Relaxed structures from a DFT study of an O dangling bond (backed by one Si) near the interface of SiO2 on Si(111) (model 2)

They can include metastable forms and reference structures, such as a clean host or a free molecule. Learned potentials proposed many of the starting structures, and made any amorphous part.

A reaction's end (H4O84Si183), relaxed in r2SCAN:
271
Lattice="11.5491 0 0 0 13.3358 0 0.6041 -0.0856 30.1759" pbc="T T T"
Si 9.796 2.787 0.587
Si 4.121 0.009 0.733
Si 2.168 3.225 0.768
Si 3.99 6.639 0.817
Si 5.949 9.883 0.835
Si 6.012 3.287 0.945
Si 0.242 6.919 0.881
Si 0.081 13.289 0.854
Si 7.798 6.662 0.991
Si 9.942 9.935 1.043
Si 2.03 9.976 0.955
H 9.941 4.425 1.127
Si 7.796 13.298 1.138
Si 2.055 5.504 1.512
Si 2.12 12.25 1.48
Si 0.242 2.154 1.633
Si 3.995 8.846 1.623
Si 4.073 2.184 1.666
Si 5.895 5.511 1.695
Si 9.845 5.845 1.693
Si 7.904 8.887 1.698
Si 5.884 12.103 1.694
Si 7.876 2.191 1.821
Si 9.774 12.171 1.753
Si 0.239 8.932 2.062
Si 2.092 5.521 3.932
Si 2.106 12.227 3.913
Si 0.192 2.198 4.003
Si 4.041 2.183 4.026
Si 5.921 5.538 4.044
Si 9.831 5.564 4.046
Si 4.021 8.873 4.003
Si 5.918 12.167 4.049
Si 7.903 2.219 4.137
Si 7.887 8.885 4.058
Si 9.797 12.188 4.092
Si 0.2 8.872 4.326
Si 2.109 1.079 4.803
Si 5.954 1.071 4.831
Si 0.194 4.418 4.798
Si 4 4.414 4.802
Si 7.876 4.462 4.833
Si 5.943 7.768 4.814
Si 3.982 11.093 4.81
Si 9.83 1.085 4.85
Si 2.149 7.71 4.856
Si 9.776 7.758 4.913
Si 0.208 11.147 4.869
Si 7.858 11.093 4.854
Si 2.112 1.074 7.177
Si 5.951 1.074 7.188
Si 9.819 1.085 7.205
Si 0.191 4.415 7.169
Si 4.017 4.42 7.172
Si 7.881 4.445 7.192
Si 2.134 7.731 7.204
Si 5.948 7.766 7.181
Si 0.199 11.126 7.215
Si 4.012 11.094 7.174
Si 7.873 11.093 7.2
Si 9.787 7.751 7.252
Si 5.951 3.307 7.95
Si 0.19 -0.008 8.017
Si 7.878 -0.023 7.983
Si 2.106 3.293 7.968
Si 9.805 3.314 7.962
Si 0.189 6.635 7.97
Si 4.043 6.636 7.993
Si 7.852 6.653 8.012
Si 2.106 9.973 7.967
Si 5.941 9.989 7.967
Si 9.81 9.997 7.973
Si 4.029 13.306 7.996
Si 7.875 -0.03 10.343
Si 2.115 3.285 10.332
Si 5.959 3.304 10.316
Si 9.809 3.305 10.321
Si 11.741 6.636 10.324
Si 4.031 6.651 10.345
Si 2.113 9.986 10.316
Si 5.96 9.992 10.325
Si 9.814 9.992 10.329
Si 4.042 -0.03 10.367
Si 11.732 -0.024 10.368
Si 7.857 6.649 10.362
Si 4.049 2.197 11.146
Si 7.882 2.19 11.116
Si 11.726 2.195 11.133
Si 2.112 5.506 11.102
Si 5.929 5.517 11.123
Si 9.8 5.531 11.084
Si 4.034 8.895 11.11
Si 7.885 8.887 11.115
Si 11.742 8.87 11.09
Si 2.109 12.197 11.141
Si 9.793 12.206 11.145
Si 5.962 12.191 11.176
Si 9.797 5.529 13.425
Si 11.761 8.873 13.436
Si 4.072 2.196 13.52
Si 7.892 2.186 13.477
Si 11.726 2.183 13.488
Si 2.111 5.491 13.451
Si 5.905 5.519 13.469
Si 4.041 8.926 13.462
Si 7.903 8.882 13.471
Si 2.106 12.204 13.501
Si 9.784 12.204 13.509
Si 5.975 12.177 13.562
Si 7.854 4.429 14.181
Si 11.704 4.409 14.216
Si 2.147 7.729 14.155
Si 5.949 7.766 14.17
Si 9.84 7.751 14.187
Si 2.126 1.099 14.254
Si 5.997 1.067 14.332
Si 9.803 1.087 14.33
Si 11.711 11.092 14.255
Si 4.002 4.407 14.356
Si 4.009 11.134 14.376
Si 7.906 11.062 14.384
Si 7.812 4.46 16.503
Si 2.199 7.695 16.473
Si 9.912 7.722 16.519
Si 5.964 7.787 16.491
Si 2.142 1.109 16.604
Si 11.671 4.397 16.553
Si 11.7 11.085 16.607
Si 6.065 1.059 16.71
Si 9.795 1.087 16.719
Si 3.98 4.385 16.762
Si 7.947 10.996 16.786
Si 3.988 11.178 16.784
Si 7.913 6.701 17.195
Si 11.843 6.6 17.283
Si 2.034 9.883 17.277
Si 11.782 -0.007 17.38
Si 5.977 3.309 17.415
Si 9.68 3.382 17.367
Si 4.118 6.659 17.405
Si 5.912 9.965 17.377
Si 1.96 3.29 17.456
Si 9.907 9.836 17.53
Si 4.076 0.159 17.558
Si 7.947 13.206 17.604
O 7.891 6.792 18.828
H 6.099 3.359 18.902
O 1.686 9.521 18.861
O 11.884 0.073 19.026
O 9.426 3.634 18.985
O 4.266 6.84 19.047
O 4.168 0.661 19.146
O 1.644 3.218 19.08
Si 0.549 6.656 19.611
Si 5.57 9.772 19.667
Si 10.175 9.118 19.824
Si 8.245 -0.044 19.991
O 3.991 9.825 20.012
O 2.124 11.735 20.006
O 9.075 1.311 20.148
O 10.987 7.733 20.085
O 1.98 7.165 20.198
Si 7.605 7.613 20.171
O 6.187 8.378 20.213
Si 2.414 10.15 20.171
O 11.861 5.181 20.271
Si 1.169 12.991 20.341
Si 9.528 2.823 20.381
Si 0.835 3.642 20.422
O 8.687 8.799 20.389
Si 3.502 6.697 20.465
O 6.277 10.992 20.461
Si 3.807 0.703 20.736
O 9.117 12.119 20.717
O 11.093 2.744 20.765
O 10.874 10.242 20.764
O 6.88 0.105 20.875
O 2.194 0.783 20.87
O 3.551 5.137 20.877
O 7.603 6.467 21.288
H 1.926 9.636 21.443
Si 5.948 12.237 21.433
O 4.395 12.665 21.364
O 8.582 3.467 21.512
Si 10.422 11.599 21.522
O 11.638 12.66 21.482
O 4.461 1.896 21.615
O 1.815 3.414 21.688
O 4.089 7.478 21.752
Si 2.846 4.534 22.207
O 1.885 5.69 22.858
Si 7.592 6.468 22.892
Si 4.89 2.547 23.048
O 6.505 2.712 23.042
Si 7.942 3.462 23.004
O 5.092 9.5 23.009
O 6.258 11.883 22.969
Si 4.825 7.906 23.119
O 10.19 11.306 23.085
O 4.019 3.935 23.151
O 8.926 7.242 23.343
O 6.23 7.164 23.389
O 7.634 4.973 23.46
O 11.046 4.563 23.657
Si 0.684 5.644 23.945
Si 5.932 10.586 23.869
O 9.06 2.853 24.023
O 11.459 7.074 24.172
O 7.361 9.943 24.25
O 4.51 1.69 24.367
O 3.91 7.576 24.42
Si 10.471 3.388 24.647
Si 9.904 7.384 24.611
Si 10.678 11.581 24.605
O 11.611 2.25 24.682
O 11.34 13.042 24.768
O 11.808 10.519 25.101
O 5.03 11.021 25.132
O 9.607 8.852 25.204
O 2.251 0.779 25.251
O 1.468 5.11 25.261
Si 0.635 0.937 25.414
Si 8.459 9.969 25.424
O 9.306 11.36 25.474
Si 3.697 1.365 25.732
O 9.455 6.35 25.76
Si 3.896 7.535 26.04
O 10.252 3.947 26.162
O 2.599 10.783 26.205
Si 4.176 10.523 26.417
O 2.401 7.186 26.546
Si 1.034 10.556 26.525
O 4.611 0.368 26.632
O 4.889 6.417 26.646
O 4.387 8.943 26.646
O 3.441 2.666 26.667
Si 1.589 5.797 26.716
O 7.556 9.747 26.756
Si 10.178 5.405 26.862
O 11.909 1.023 27.004
O 11.632 6.019 27.215
O 0.76 9.208 27.398
O 12.015 11.78 27.396
O 6.972 12.777 27.556
O 2.374 4.832 27.724
O 4.739 11.335 27.692
O 9.746 13.096 27.686
Si 5.348 12.836 27.788
Si 11.349 13.159 27.923
Si 3.427 3.633 27.952
Si 5.312 5.873 28.108
O 4.903 4.299 28.163
O 9.355 5.547 28.233
O 6.883 6.13 28.28
Si 7.862 9.602 28.336
Si 8.384 12.56 28.354
O 8.647 8.179 28.467
O 8.639 10.98 28.723
Si 8.315 6.614 28.859
Si 0.806 8.979 28.996
O 10.327 2.734 29.227
O 4.974 0.051 29.273
O 2.961 2.893 29.316
O 4.564 6.635 29.336
O 11.867 -0.025 29.436
O 6.587 9.572 29.352
O 0.829 7.41 29.487
O 2.182 9.682 29.541
H 6.725 3.159 29.641
O 11.033 9.694 29.638
O 8.222 0.076 29.702

A reaction's end (H4O84Si183), relaxed in r2SCAN:
271
Lattice="11.5491 0 0 0 13.3358 0 0.6041 -0.0856 30.1759" pbc="T T T"
Si 9.563 3.454 0.602
Si 4.103 0.01 0.736
Si 2.221 3.266 0.78
Si 3.974 6.671 0.814
Si 5.948 9.911 0.836
Si 11.564 13.326 0.844
Si 0.169 6.866 0.857
Si 5.997 3.308 0.965
Si 7.807 6.67 0.991
Si 9.926 9.935 1.043
Si 1.988 9.979 0.965
Si 7.805 0.015 1.115
Si 2.042 5.535 1.514
Si 2.08 12.275 1.482
Si 9.803 5.618 1.552
Si 3.982 8.882 1.622
Si 4.082 2.178 1.684
H 10.797 3.076 1.708
Si 5.883 5.542 1.686
Si 7.89 8.891 1.696
Si 5.894 12.137 1.688
Si 0.426 2.099 1.768
Si 7.903 2.247 1.796
Si 9.747 12.177 1.753
Si 0.204 8.888 2.05
Si 2.1 5.515 3.933
Si 2.115 12.214 3.921
Si 4.07 2.176 4.044
Si 5.931 5.536 4.037
Si 9.836 5.522 3.953
Si 4.029 8.868 4.001
Si 5.933 12.164 4.043
Si 0.286 2.155 4.117
Si 7.931 2.231 4.12
Si 7.899 8.872 4.053
Si 9.805 12.187 4.093
Si 0.199 8.858 4.314
Si 5.992 1.065 4.827
Si 0.2 4.414 4.794
Si 4.013 4.413 4.803
Si 7.893 4.465 4.823
Si 5.952 7.762 4.811
Si 3.998 11.084 4.806
Si 2.182 1.035 4.874
Si 9.851 1.082 4.852
Si 2.154 7.707 4.851
Si 9.787 7.711 4.874
Si 0.212 11.133 4.864
Si 7.87 11.082 4.851
Si 2.147 1.053 7.227
Si 5.973 1.069 7.187
Si 9.832 1.08 7.207
Si 0.199 4.412 7.165
Si 4.029 4.415 7.172
Si 7.894 4.441 7.183
Si 2.142 7.726 7.2
Si 9.795 7.729 7.222
Si 5.957 7.759 7.178
Si 0.206 11.115 7.21
Si 4.025 11.088 7.173
Si 7.884 11.086 7.197
Si 5.965 3.303 7.946
Si 0.201 -0.021 8.021
Si 2.117 3.289 7.97
Si 9.815 3.31 7.96
Si 0.196 6.63 7.966
Si 4.051 6.631 7.991
Si 7.862 6.645 8.007
Si 2.116 9.967 7.963
Si 5.952 9.981 7.965
Si 9.819 9.976 7.958
Si 4.064 13.291 8.018
Si 7.894 13.303 7.986
Si 2.123 3.281 10.333
Si 5.969 3.299 10.313
Si 9.817 3.3 10.319
Si 4.038 6.646 10.343
Si 11.748 6.631 10.321
Si 2.121 9.981 10.313
Si 5.968 9.986 10.324
Si 9.822 9.98 10.318
Si 7.886 13.298 10.345
Si 7.866 6.644 10.358
Si 4.062 13.296 10.382
Si 11.74 13.303 10.37
Si 4.059 2.193 11.146
Si 7.891 2.185 11.114
Si 11.733 2.189 11.13
Si 2.119 5.503 11.101
Si 5.936 5.513 11.12
Si 9.807 5.527 11.082
Si 4.042 8.89 11.108
Si 7.893 8.88 11.112
Si 11.749 8.865 11.087
Si 2.12 12.191 11.14
Si 9.803 12.194 11.142
Si 5.978 12.181 11.186
Si 9.803 5.525 13.422
Si 11.765 8.869 13.434
Si 4.078 2.193 13.519
Si 7.898 2.182 13.476
Si 11.731 2.179 13.486
Si 2.116 5.488 13.451
Si 5.911 5.516 13.466
Si 4.046 8.922 13.46
Si 7.908 8.877 13.469
Si 2.112 12.2 13.501
Si 9.79 12.197 13.506
Si 5.984 12.172 13.569
Si 7.859 4.426 14.178
Si 11.709 4.404 14.214
Si 2.151 7.726 14.154
Si 9.844 7.747 14.186
Si 5.954 7.762 14.169
Si 2.131 1.095 14.252
Si 6.002 1.064 14.332
Si 9.807 1.082 14.326
Si 11.717 11.088 14.253
Si 4.008 4.404 14.355
Si 4.014 11.131 14.376
Si 7.914 11.057 14.386
Si 7.813 4.459 16.5
Si 2.2 7.694 16.471
Si 9.912 7.721 16.517
Si 5.965 7.785 16.491
Si 2.143 1.108 16.602
Si 11.672 4.395 16.552
Si 11.702 11.084 16.604
Si 6.067 1.058 16.709
Si 9.796 1.085 16.716
Si 3.982 4.383 16.761
Si 7.951 10.993 16.787
Si 3.99 11.177 16.785
Si 7.913 6.699 17.195
Si 11.843 6.599 17.28
Si 2.036 9.881 17.276
Si 11.783 -0.008 17.376
Si 5.979 3.307 17.413
Si 9.681 3.381 17.364
Si 4.119 6.657 17.404
Si 5.914 9.964 17.376
Si 1.961 3.288 17.456
Si 9.91 9.834 17.529
Si 4.077 0.159 17.558
Si 7.948 13.205 17.602
O 7.89 6.788 18.828
H 6.103 3.358 18.9
O 1.685 9.521 18.86
O 11.88 0.072 19.023
O 9.424 3.634 18.982
O 4.263 6.836 19.046
O 4.167 0.665 19.145
O 1.643 3.216 19.08
Si 0.546 6.656 19.608
Si 5.569 9.773 19.666
Si 10.173 9.117 19.822
Si 8.242 -0.043 19.989
O 3.99 9.827 20.008
O 2.123 11.735 20.002
O 9.069 1.313 20.148
O 10.983 7.731 20.084
O 1.976 7.167 20.195
Si 7.602 7.613 20.168
O 6.184 8.378 20.21
Si 2.413 10.151 20.168
O 11.857 5.181 20.267
Si 1.167 12.991 20.337
Si 9.523 2.825 20.378
Si 0.831 3.642 20.421
O 8.683 8.8 20.384
Si 3.497 6.698 20.463
O 6.275 10.992 20.462
Si 3.803 0.705 20.734
O 9.116 12.121 20.715
O 11.088 2.744 20.762
O 10.87 10.24 20.765
O 6.877 0.104 20.873
O 2.19 0.784 20.866
O 3.542 5.139 20.88
O 7.597 6.471 21.289
H 1.925 9.639 21.442
Si 5.944 12.238 21.431
O 4.391 12.667 21.36
O 8.577 3.471 21.509
Si 10.42 11.6 21.52
O 11.637 12.66 21.479
O 4.452 1.897 21.617
O 1.806 3.415 21.69
O 4.082 7.481 21.749
Si 2.834 4.537 22.21
O 1.872 5.692 22.861
Si 7.583 6.475 22.893
Si 4.881 2.553 23.05
O 6.496 2.721 23.037
Si 7.934 3.469 22.999
O 5.083 9.504 23.005
O 6.249 11.887 22.969
Si 4.814 7.911 23.117
O 10.188 11.31 23.084
O 4.007 3.939 23.154
O 8.913 7.255 23.346
O 6.217 7.165 23.389
O 7.63 4.979 23.459
O 11.025 4.577 23.658
Si 0.669 5.651 23.947
Si 5.919 10.591 23.868
O 9.047 2.856 24.021
O 11.45 7.085 24.171
O 7.348 9.946 24.25
O 4.506 1.699 24.372
O 3.892 7.585 24.414
Si 10.454 3.399 24.646
Si 9.894 7.394 24.612
Si 10.668 11.594 24.605
O 11.599 2.266 24.676
O 11.328 13.056 24.766
O 11.796 10.538 25.115
O 5.014 11.025 25.129
O 2.24 0.796 25.245
O 9.598 8.863 25.207
O 1.447 5.111 25.264
Si 0.625 0.953 25.405
Si 8.448 9.979 25.422
O 9.291 11.374 25.468
Si 3.686 1.376 25.734
O 9.447 6.357 25.757
Si 3.87 7.542 26.034
O 10.227 3.951 26.163
O 2.585 10.809 26.217
Si 4.16 10.532 26.417
O 2.375 7.189 26.539
Si 1.021 10.574 26.539
O 4.591 0.371 26.634
O 4.863 6.426 26.641
O 4.357 8.951 26.643
O 3.435 2.673 26.676
Si 1.57 5.798 26.719
O 7.545 9.768 26.756
Si 10.159 5.41 26.865
O 11.898 1.041 26.996
O 11.614 6.018 27.221
O 0.748 9.221 27.402
O 12.004 11.797 27.419
O 6.956 12.794 27.553
O 2.363 4.838 27.726
O 4.734 11.338 27.691
O 9.729 13.122 27.657
Si 5.332 12.842 27.789
Si 11.329 13.183 27.913
Si 3.421 3.645 27.957
Si 5.292 5.894 28.104
O 4.894 4.317 28.164
O 9.319 5.564 28.225
O 6.859 6.168 28.27
Si 7.856 9.625 28.335
Si 8.374 12.581 28.339
O 8.638 8.202 28.466
O 8.635 11.005 28.716
Si 8.291 6.64 28.861
Si 0.79 8.975 28.997
O 4.957 0.054 29.275
O 2.973 2.906 29.33
O 10.569 3.002 29.339
O 4.54 6.655 29.331
O 11.812 0.037 29.434
O 6.582 9.601 29.353
O 0.806 7.405 29.478
O 2.164 9.682 29.545
O 11.019 9.697 29.638
O 8.232 0.114 29.679
H 6.7 3.165 29.659

A reaction's end (H4O84Si183), relaxed in r2SCAN:
271
Lattice="11.5491 0 0 0 13.3358 0 0.6041 -0.0856 30.1759" pbc="T T T"
Si 4.116 -0.003 0.741
Si 2.172 3.238 0.792
Si 3.999 6.66 0.825
Si 5.967 9.883 0.84
Si 0.045 0.009 0.858
Si 9.829 3.309 0.917
Si 0.188 6.853 0.887
Si 6.019 3.292 0.976
Si 7.861 6.613 1.009
Si 2.001 9.964 0.961
Si 7.829 0.006 1.133
Si 9.938 9.928 1.054
Si 2.065 5.519 1.516
Si 2.088 12.259 1.466
Si 9.855 5.565 1.625
Si 3.994 8.87 1.626
Si 0.213 2.21 1.65
Si 4.074 2.174 1.67
Si 5.906 5.527 1.692
Si 7.914 8.855 1.696
Si 5.912 12.122 1.684
Si 7.924 2.238 1.838
Si 9.776 12.173 1.758
Si 0.216 8.883 2.058
Si 2.092 5.518 3.936
Si 2.101 12.225 3.905
Si 0.2 2.201 4.021
Si 4.041 2.179 4.03
Si 5.928 5.537 4.045
Si 9.832 5.543 4.008
Si 4.022 8.872 4.005
Si 5.923 12.164 4.042
Si 7.893 8.874 4.056
Si 9.797 12.192 4.096
Si 7.892 2.218 4.152
Si 0.196 8.864 4.323
Si 2.111 1.072 4.806
Si 5.951 1.062 4.835
Si 0.19 4.421 4.808
Si 4.004 4.414 4.801
Si 7.883 4.462 4.839
Si 5.945 7.765 4.815
Si 3.983 11.092 4.801
Si 7.861 11.086 4.848
Si 9.828 1.089 4.855
Si 2.149 7.708 4.855
Si 9.779 7.732 4.895
Si 0.207 11.141 4.864
Si 2.113 1.07 7.179
Si 5.95 1.069 7.191
Si 9.82 1.083 7.208
Si 0.193 4.415 7.174
Si 4.02 4.417 7.171
Si 7.883 4.444 7.196
Si 2.135 7.729 7.204
Si 9.788 7.739 7.238
Si 5.949 7.763 7.181
Si 0.2 11.122 7.21
Si 4.013 11.094 7.168
Si 7.875 11.088 7.195
Si 0.19 -0.013 8.017
Si 2.108 3.291 7.968
Si 5.952 3.304 7.95
Si 9.806 3.313 7.965
Si 0.19 6.634 7.971
Si 4.044 6.633 7.992
Si 7.854 6.651 8.013
Si 2.108 9.971 7.963
Si 5.941 9.987 7.963
Si 9.811 9.987 7.964
Si 4.029 13.302 7.998
Si 7.879 13.307 7.982
Si 2.117 3.282 10.332
Si 5.96 3.301 10.316
Si 9.809 3.303 10.322
Si 4.032 6.649 10.344
Si 11.742 6.635 10.324
Si 2.115 9.986 10.313
Si 5.96 9.991 10.322
Si 9.816 9.987 10.322
Si 7.875 13.302 10.342
Si 11.733 -0.027 10.367
Si 7.859 6.649 10.362
Si 4.042 13.303 10.368
Si 4.05 2.195 11.147
Si 7.883 2.188 11.115
Si 11.727 2.193 11.132
Si 2.112 5.505 11.101
Si 5.93 5.515 11.122
Si 9.801 5.53 11.084
Si 4.035 8.893 11.107
Si 7.886 8.886 11.112
Si 11.743 8.87 11.087
Si 2.109 12.195 11.141
Si 9.794 12.201 11.142
Si 5.963 12.188 11.177
Si 9.799 5.528 13.424
Si 11.762 8.874 13.433
Si 4.073 2.195 13.521
Si 7.893 2.184 13.476
Si 11.727 2.182 13.488
Si 2.111 5.491 13.45
Si 5.906 5.518 13.468
Si 4.041 8.926 13.459
Si 7.904 8.882 13.468
Si 2.106 12.203 13.501
Si 9.785 12.202 13.506
Si 5.975 12.177 13.562
Si 7.855 4.428 14.179
Si 11.705 4.408 14.215
Si 2.147 7.729 14.153
Si 5.949 7.766 14.165
Si 9.841 7.751 14.184
Si 2.127 1.098 14.253
Si 5.997 1.067 14.334
Si 9.803 1.085 14.327
Si 11.711 11.092 14.255
Si 4.003 4.406 14.356
Si 4.009 11.134 14.375
Si 7.907 11.062 14.383
Si 7.813 4.46 16.501
Si 2.2 7.697 16.47
Si 9.913 7.724 16.515
Si 5.963 7.789 16.485
Si 2.142 1.11 16.604
Si 11.671 4.397 16.553
Si 11.7 11.086 16.607
Si 6.066 1.06 16.712
Si 9.796 1.087 16.718
Si 3.981 4.386 16.761
Si 7.948 10.997 16.786
Si 3.987 11.18 16.784
Si 7.913 6.702 17.186
Si 11.843 6.602 17.28
Si 2.034 9.884 17.277
Si 11.783 -0.005 17.38
Si 5.978 3.31 17.415
Si 9.681 3.382 17.367
Si 4.12 6.661 17.401
Si 5.911 9.966 17.374
Si 1.96 3.291 17.456
Si 9.907 9.836 17.53
Si 4.076 0.163 17.56
Si 7.948 13.207 17.605
O 7.89 6.796 18.819
H 6.102 3.362 18.902
O 1.686 9.523 18.862
O 11.883 0.077 19.027
O 9.426 3.632 18.987
O 4.27 6.846 19.043
O 4.166 0.67 19.149
O 1.643 3.217 19.08
Si 0.551 6.658 19.607
Si 5.569 9.777 19.663
Si 10.174 9.116 19.823
Si 8.246 -0.044 19.992
O 3.991 9.829 20.014
O 2.124 11.738 20.007
O 10.991 7.734 20.087
O 9.08 1.309 20.155
O 1.983 7.165 20.195
Si 7.601 7.614 20.162
O 6.187 8.384 20.212
Si 2.414 10.153 20.17
O 11.862 5.185 20.271
Si 1.169 12.994 20.341
Si 9.529 2.822 20.382
Si 0.835 3.645 20.422
O 8.688 8.792 20.392
Si 3.506 6.701 20.46
O 6.276 10.996 20.459
Si 3.804 0.708 20.738
O 9.114 12.12 20.725
O 11.093 2.749 20.772
O 10.87 10.241 20.766
O 6.879 0.109 20.875
O 2.192 0.786 20.875
O 3.558 5.139 20.871
O 7.587 6.457 21.272
H 1.926 9.64 21.443
Si 5.946 12.241 21.429
O 4.393 12.668 21.362
O 8.581 3.464 21.516
Si 10.422 11.599 21.524
O 11.638 12.661 21.483
O 4.459 1.896 21.625
O 1.817 3.42 21.688
O 4.091 7.478 21.751
Si 2.851 4.539 22.2
O 1.891 5.699 22.848
Si 7.59 6.473 22.875
Si 7.94 3.469 23.005
O 5.08 9.506 23.014
O 6.251 11.889 22.967
Si 4.887 2.553 23.056
O 6.503 2.719 23.055
Si 4.826 7.91 23.116
O 10.2 11.304 23.09
O 4.02 3.944 23.151
O 8.931 7.252 23.303
O 6.237 7.178 23.383
O 7.638 4.983 23.457
O 11.051 4.576 23.654
Si 0.691 5.66 23.932
Si 5.918 10.597 23.869
O 9.061 2.868 24.031
O 11.46 7.088 24.15
O 7.345 9.952 24.255
O 4.501 1.704 24.379
O 3.919 7.566 24.422
Si 10.477 3.4 24.639
Si 9.903 7.411 24.569
Si 10.676 11.586 24.611
O 11.613 2.262 24.692
O 11.335 13.05 24.773
O 11.801 10.531 25.127
O 5.016 11.038 25.131
O 9.609 8.875 25.165
O 2.247 0.778 25.267
O 1.47 5.136 25.254
Si 0.632 0.941 25.419
Si 8.454 9.979 25.418
O 9.296 11.373 25.471
Si 3.692 1.373 25.746
O 9.436 6.384 25.726
Si 3.918 7.536 26.041
O 10.26 3.976 26.159
O 2.596 10.756 26.22
Si 4.178 10.522 26.42
Si 1.031 10.546 26.549
O 4.614 0.377 26.64
O 2.421 7.198 26.555
O 4.418 8.945 26.636
O 3.422 2.669 26.683
Si 1.592 5.821 26.71
O 4.906 6.417 26.653
Si 10.18 5.459 26.812
O 7.572 9.736 26.758
O 11.886 1.03 27.007
O 11.625 6.072 27.18
O 0.737 9.196 27.41
O 12.042 11.782 27.43
O 6.97 12.774 27.569
O 2.341 4.834 27.724
O 4.736 11.338 27.694
O 9.742 13.084 27.66
Si 5.344 12.838 27.797
Si 11.342 13.152 27.923
Si 3.402 3.64 27.968
Si 5.314 5.87 28.12
O 4.878 4.304 28.175
O 9.353 5.512 28.2
O 6.894 6.088 28.289
Si 7.873 9.586 28.339
Si 8.388 12.551 28.357
O 8.647 8.152 28.459
O 8.644 10.972 28.724
Si 8.316 6.593 28.878
H 9.842 3.73 28.985
Si 0.786 8.949 29.01
O 4.97 0.053 29.278
O 2.933 2.905 29.33
O 4.578 6.652 29.339
O 11.803 0.045 29.441
O 10.405 3.096 29.446
O 6.599 9.559 29.354
O 0.787 7.379 29.496
O 2.17 9.645 29.544
O 11.022 9.686 29.644
O 8.266 0.098 29.689
H 6.739 3.162 29.668
